Calculated properties

[GW (G₀W₀@r²SCAN)] SrYScTe4 [P2/m], +2.4% biaxial strain in the (001) plane, other dimensions held: calculated electronic band gap = 1.89 eV
[LDA] InAl₃P₂Sb₂ [P4̄m2]: wavenumber of the lowest-lying optical phonon at the Brillouin zone centre (negative if imaginary) = 55.60 cm⁻¹
[r2SCAN] Ba₂IrCu [R3m]: volume = 35.4 A^3/atom
[HSE06] Zr₂AuAg [Pmmm] (remark: doubtful: it relaxed to a cell whose proportions differ from the given one's by over 8%): density of states N(E) averaged over approximately EF ± 0.2 eV = 0.644 states/eV per atom, Fermi velocity averaged over the Fermi surface = 6.388 10⁵ m/s